DFT results

We ran DFT-HSE06 on the (111) Ca6Mg2N surface (Fm-3m) (film thickness 11.8 Å) and found that its DOS within ~0.2 eV of E_F is 0.743 states/eV per atom. When the (100) surface of Pd2GeSi (P21) (4.9 Å film) is calculated with DFT-PBEsol, the DOS within ~0.2 eV of E_F is 0.320 states/eV per atom. When the (10-11) surface of Pd3S2 (R32) (8.7 Å film) is calculated with optB88-vdW, the DOS within ~0.2 eV of E_F is 0.454 states/eV per atom. When ZrTiMo2C4 (C2/m) is calculated with DFT (LDA), the DOS within ~0.2 eV of E_F is 0.340 states/eV per atom. We ran vdW-DF-C09 on the (010) AgCuAl surface (P2_1/m) (film thickness 6.6 Å) (remark: doubtful) and found that its DOS within ~0.2 eV of E_F is 0.399 states/eV per atom. We ran TM on the (0001) bcc V surface (film thickness 10.6 Å) and found that its DOS within ~0.2 eV of E_F is 1.556 states/eV per atom. We ran rVV10 on a two-dimensional structure of Ni5SiSe2 (I4/mmm) (1 monolayer) and found that its DOS within ~0.2 eV of E_F is 0.622 states/eV per atom. We ran DFT-PBEsol on ScBN2 (C2/m) and found that its DOS within ~0.2 eV of E_F is 0.122 states/eV per atom. When BaMgZn2Ga2 (P-3m1) is calculated with DFT (LDA), the DOS within ~0.2 eV of E_F is 0.448 states/eV per atom. We ran PBEsol+D3(BJ) on a (100)-oriented film of Mg4CuZn (around 13 angstroms thick, outermost magnesium swapped out for indium) and found that its DOS within ~0.2 eV of E_F is 0.393 states/eV per atom. When NiPtBi2 (P-3m1) is calculated with vdW-DF-C09, the DOS within ~0.2 eV of E_F is 0.565 states/eV per atom, the average band velocity magnitude at E_F is 7.316 10⁵ m/s, the arithmetic mean of the Voigt and Reuss shear moduli is 33.91 GPa, the Hill-averaged Young's modulus is 92.07 GPa, the c11 is 141.7 GPa and the c12 is 87.80 GPa. When the (100) Ta3WMo2 surface (Cmmm) (film thickness 11.5 Å) is calculated with DFT-HSE06, the DOS within ~0.2 eV of E_F is 0.617 states/eV per atom. We ran DFT-r2SCAN on the (111) IrRh3 surface (Pm-3m) (film thickness 10.9 Å) and found that its DOS within ~0.2 eV of E_F is 1.421 states/eV per atom. We ran PBEsol+SOC on the (10-10) AmCl3 surface (P6_3/m) (film thickness 12.7 Å) (remark: doubtful) and found that its DOS within ~0.2 eV of E_F is 1.573 states/eV per atom. We ran DFT-r2SCAN on Sc5CoAg4 (P4/mmm) and found that its DOS within ~0.2 eV of E_F is 0.704 states/eV per atom, its degree of spin polarisation around E_F is 5.21 % and its largest atomic spin magnetic moment is 1.453 μ_B. When La5Ga4Al (P4/mmm) is calculated with HISS, the DOS within ~0.2 eV of E_F is 0.306 states/eV per atom. When Sc4C2SSe (P-6m2) is calculated with DFT-PBEsol, the DOS within ~0.2 eV of E_F is 0.106 states/eV per atom, the arithmetic mean of the Voigt and Reuss shear moduli is 92.17 GPa, the Hill-averaged Young's modulus is 223.5 GPa, the c11 is 244.2 GPa, the c12 is 70.78 GPa and the c13 is 68.28 GPa. We ran BEEF-vdW on MoMn2B4 (Immm) and found that its DOS within ~0.2 eV of E_F is 0.330 states/eV per atom, its degree of spin polarisation around E_F is -39.74 % and its largest atomic spin magnetic moment is 1.798 μ_B. We ran DFT-PBEsol on the (110) Hf2TaRu surface (P4/mmm) (film thickness 4.5 Å) and found that its DOS within ~0.2 eV of E_F is 0.989 states/eV per atom. When CeNiZn (P-62m) is calculated with DFT-PBEsol, the DOS within ~0.2 eV of E_F is 1.441 states/eV per atom. When the (010) surface of Y2ScAu (Imm2) (5.1 Å film) is calculated with DFT-r2SCAN, the DOS within ~0.2 eV of E_F is 1.926 states/eV per atom. When a (100) film of Co2Pd2Ni5 (about 10 Å thick (on the ordered crystal's own axes), with Pt for the outermost Co) is calculated with DFT-PBEsol, the DOS within ~0.2 eV of E_F is 1.435 states/eV per atom, the degree of spin polarisation around E_F is -71.84 % and the largest atomic spin magnetic moment is 1.851 μ_B. We ran DFT-PBEsol on the (001) Hf2Sn surface (I4/mmm) (film thickness 9.6 Å) and found that its DOS within ~0.2 eV of E_F is 1.498 states/eV per atom. When Nb2MoCo (Fm-3m) is calculated with DFT-PBEsol, the DOS within ~0.2 eV of E_F is 0.803 states/eV per atom, the average band velocity magnitude at E_F is 3.326 10⁵ m/s, the degree of spin polarisation around E_F is 36.80 %, the arithmetic mean of the Voigt and Reuss shear moduli is 83.36 GPa, the Hill-averaged Young's modulus is 221.8 GPa and the c11 is 333.7 GPa. When the (10-10) CoPt5 surface (P-62m) (film thickness 12.3 Å) is calculated with WC, the DOS within ~0.2 eV of E_F is 1.650 states/eV per atom, the degree of spin polarisation around E_F is -25.01 % and the largest atomic spin magnetic moment is 2.085 μ_B. We ran DFT (LDA) on the (0001) Ca3Mg4 surface (P6_3/m) (film thickness 10.9 Å) (remark: doubtful) and found that its DOS within ~0.2 eV of E_F is 0.940 states/eV per atom. When the (100) FeCo8 surface (I4/mmm) (film thickness 14.8 Å) is calculated with DFT-r2SCAN, the DOS within ~0.2 eV of E_F is 0.817 states/eV per atom, the degree of spin polarisation around E_F is -68.28 % and the largest atomic spin magnetic moment is 2.806 μ_B. When the (100) Zn7Al surface (I4/mmm) (film thickness 5.8 Å) is calculated with r²SCAN+D3(BJ) (remark: doubtful), the DOS within ~0.2 eV of E_F is 0.343 states/eV per atom. When a (10-10)-oriented film of MgAl2B6 (~14 Å slab cut parallel to {11-20} of the hexagonal parent structure, with Sn occupying the outermost Al sites) is calculated with DFT-r2SCAN, the DOS within ~0.2 eV of E_F is 0.158 states/eV per atom. When the (101) surface of Y5PtAu4 (P4/mmm) (13.9 Å film) is calculated with DFT-PBEsol, the DOS within ~0.2 eV of E_F is 0.676 states/eV per atom. When the (110) BaSrIn surface (F-43m) (film thickness 11.5 Å) is calculated with mTASK (remark: doubtful: the run may have ended in a false, metastable or unconverged electronic or spin state), the DOS within ~0.2 eV of E_F is 1.496 states/eV per atom. When the (100) surface of Ta4W3Mo4 (C2/m) (14.3 Å film) is calculated with DFT-PBEsol, the DOS within ~0.2 eV of E_F is 0.756 states/eV per atom.